First-principles data

Compound	Space group	System	Method	Remark	Result
Ni atom inserted into amorphous GeO2	-	0 charge state, average over supercells	PBEsol on r2SCAN geometries	not checked against measurements; a learned potential made the glass; charge or spin leaves the guest in some cells; an electronic state is unsure	barrier to migrate 10 Å from its lowest site 1.78 eV
AlAu	P2_1/m	Al-site vacancy paired with O in an interstitial position, aluminum vacancy on the 2e site, nearest neighbour Au at 2.61 Å, β = 92°	r2SCAN + defect scattering theory	not checked against measurements; only metastable, as the same atoms are lower as a pair	residual resistivity in the dilute limit (averaged over directions) 29.6 μΩ cm per at.%; residual resistivity in the dilute limit (along a) 45.7 μΩ cm per at.%; residual resistivity in the dilute limit (along b) 27.6 μΩ cm per at.%; residual resistivity in the dilute limit (along c) 15.6 μΩ cm per at.%